DFT results

SrZrN2 (space group P4/nmm) | DFT-HSE06 | calculated direct gap E_g^dir 2.31 eV | calculated fundamental gap including spin–orbit effects 2.28 eV